DFT results

At the GW (G₀W₀@PBEsol) level, CaO₆PbSrZr (R3) (uniaxial strain ε = -1.6% along [11̄00]) shows a theoretical minimum direct band gap of 3.757 eV.
At the r²SCAN level, magnesium telluride (MgTe) (F4̄3m) (under biaxial strain of +2.4% in the (001) plane, other dimensions fixed) shows a theoretical minimum direct band gap of 2.825 eV. In the lab, unstrained MgTe (zincblende, F-43m) shows a band gap of 3.4 eV (direct, low temperature).